Simulation summary

[r2SCAN on r2SCAN+rVV10 geometries] bare m-HfO2(001) surface, F atom (bonded to Si, and to Hf of the surface; F-Si 1.69 Å, F-surface Hf 2.34 Å; one of 2 alike) of intact adsorbed SiF4, adsorbed at an areal density of 0.95/nm² (remark: the surface is metastable, as it has a lower form; at best metastable, as a reacted form is lower; a bond of the surface opens): Bader charge on F in the ground state = -0.83 e, QTAIM charge of F in the presence of the core hole, including the hole's charge = -0.04 e, screening electrons gained by the adsorbate with the core hole (Bader count, which overstates charge transfer) = 0.17, peak-to-peak variation of the initial-state fluorine 1s shift among like atoms = 0.33 eV